DFT results

reaction of [TeO(OH)2(H2O)2] with C3H4O4 in water to give [Te(C3H3O4)(OH)3(H2O)] and H2O, ligand, in any protonation state: malonate by r²SCAN-D4/SMD//B3LYP-D4 with 12 explicit outer waters (remark: not checked against measurements, and ωB97M-V/SMD's mean absolute error on binding constants is 2.5 log units) => logarithm of the equilibrium constant (log_10 K) at 25 °C 2.0
third intermediate (INT3) in the aqueous cleavage of the Si-N bond of SiF3-N(CH3)2, a cluster model of SiCN, by the HF2⁻ anion, 3 further explicit waters, etchant at 1 mol/L, associative path; at this point: adduct by ωB97M-V/SMD//B3LYP-D4 => Wiberg bond index (WBI) for the Si-N bond to the departing group 0.41, central Si atomic charge (IAO) 1.98 e, leaving N atom charge (IAO) -0.47 e
reaction Co(cyclo[C(CHCH3)CHCHCHCH])(EtCp)* → Co(EtCp)* + cyclo[C(CHCH3)CHCHCHCH]* on Co/Si-terminated CoSi2(110) by harmonic transition-state theory on RPBE//rev-vdW-DF2 => log₁₀ of the forward rate constant kf (s⁻¹) at 200 °C 9.1, log₁₀ of the forward rate constant kf (s⁻¹) at 300 °C 9.9, log₁₀ of the forward rate constant kf (s⁻¹) at 400 °C 10.5, base-10 logarithm of the per-site reverse rate constant in s⁻¹ at 300 °C and unit coverages -9.6
adsorbed CH3 on Al-terminated Al3Ta(110) carrying 17.2 pre-adsorbed F per nm², in-plane cell area 1.4 nm² by rev-vdW-DF2 (remark: the surface itself rearranges; the layer rearranges into a lower form than its reference; an adsorbed state may be short-lived; the layer has a lower arrangement that the search missed; may include a further rebuilding of the surface; the layer is metastable) => q_Bader(ads) -0.70 e, adsorption-induced work function shift Δφ -0.09 eV, top harmonic vibrational frequency of the adsorbed species 3019 1/cm
protonolysis reaction Pt(CH2CHCH2)2(g) + CH3SH(g) → Pt(CH2CHCH2)(CH3S)(g) + CH3CHCH2(g) by ωB97X-D3(BJ) => new Pt–S bond length in the first product 2.21 Å, Mayer bond order of the first product's new platinum–sulfur bond 1.20, charge on Pt in the first product from Hirshfeld population analysis 0.18 e, length of the new hydrogen–carbon bond in the second reaction product 1.10 Å, Mayer bond order (MBO) of the newly formed H–C bond in the second product 0.96
ScAl (Pm-3m), platinum-on-aluminum substitution by PBEsol on r²SCAN geometries (remark: not checked against measurements) => Pt impurity formation energy, referenced to bulk Pt and bulk Al -1.23 eV
α-aluminum oxide (R-3c), hydrogen–zirconium defect pair (H_{i}–Zr_{Al}), spin-1/2 center with charge -1 and roughly C1 symmetry by HSE06 => spin population summed over all Al atoms 0.04 electrons, spin population summed over all H atoms 0.05 electrons, spin population summed over all O atoms 0.25 electrons, spin population summed over all Zr atoms 0.65 electrons
amorphous In-Ga-Zn oxide (In:Ga:Zn = 1:2:1), In atom (bonded to 6 O; 2.64 Å from the defect) at interstitial H (charge +1; as a hydroxyl; nearest metals Zn at 2.3 Å, In at 2.4 Å, Ga at 2.6 Å, In at 2.6 Å and Ga at 2.8 Å) by r2SCAN (remark: not checked against measurements; a learned potential made the glass; without the cell's charged background, about 0.2 eV higher per unit of positive charge; with the core hole its sign may differ) => initial-state indium 1s core-electron binding energy minus its mean value in the film without defects 0.70 eV, initial-state indium 1s core-electron binding energy minus that of the same atom without the defect 0.01 eV
initially clean Cu(110) with 8.4 Br atoms added per nm², recoil ejection of Br from the surface, PKA: outermost Br with 2 Br–Cu bonds to the surface, direction: outward normal, cell: 0.72 nm², temperature: 0 K by r²SCAN+rVV10 on r²SCAN geometries (remark: the same calculation in r2SCAN missed its lab check on differences between elements' cohesive energies) => rigid dissociation energy for loss of neutral Br (no atoms relaxed) 3.22 eV
a-Al2O3 on a-InGa3Zn2O8, O atom (bonded to 1 H at 1.00 Å and 2 Al at 1.78 to 1.86 Å; bonded to the added H; 1.9 Å into the amorphous Al2O3 from the interface) at an O vacancy with added 2 H (charge +4; 0.4 Å into the amorphous Al2O3 from the interface) in a stack by HSE06 ΔSCF (remark: atoms' shifts narrowly missed their lab check; one small model of the interface; includes a wider rearrangement of the stack; an unsure alignment; the passivant doesn't stay bonded at the defect) => O 1s BE shift vs. the same atom without the defect 2.39 eV
the gas-phase protolysis AlF3 + CH3C(O)OH → Al(CH3C(O)O)F2 + HF by ωB97X-D3(BJ) => reacting Al-F bond length in reactant 1 1.64 Å, first-reactant Mayer bond order for the Al–F bond that undergoes reaction 1.15, q_Hirshfeld(Al) in the first reactant 0.86 e, d(H–O) of the reacting bond in the second reactant 0.97 Å, Mayer bond index for the H-O bond that reacts in the second reactant 0.95
germanium (Ge), sulfur–carbon defect pair (S_{Ge}–C_{Ge}), at the experimental lattice parameters, charge state 0, C_3v symmetry by RPBE => average distance between the defect C and its 3 neighbouring Ge atoms in a supercell of 64 lattice sites sampled at a single k-point 1.949 Å, average distance between the defect S and its 3 neighbouring Ge atoms in a supercell of 64 lattice sites sampled at a single k-point 2.413 Å